Calculated properties

Q: What does r2SCAN+rVV10 give for Ga4SSe3(11-20) surface (P63mc, #186)?
A: The surface energy is 0.85 J/m2.

Q: What does r2SCAN give for the (001) face of Zn3Al24O40 (zinc aluminum oxide) (Cm, #8)?
A: The surface energy is 0.94 J/m2.